DFT results

Calculations on the iridium interstitial in gallium nitride (charge 0, spin 1/2, about Cs symmetry, nucleus: Ir with 3 N at 1.99 to 2.44 Å and 5 Ga at 2.21 to 2.58 Å, part of the defect and with the most spin) with PBEsol on HSE06 geometries (remark: transition-metal guests' couplings missed their lab check; the orbital term is left out, and may be large; the isotropic part lacks core polarization) yield an axial ¹⁹³Ir hyperfine coupling b (A∥ = a + 2b) of -16.1 MHz.